compound, space group, theory, remark, directionally averaged hole effective mass (harmonic mean) [m0]
C4H10Cl2N10Zn, C2/c, rVV10, doubtful, 6.747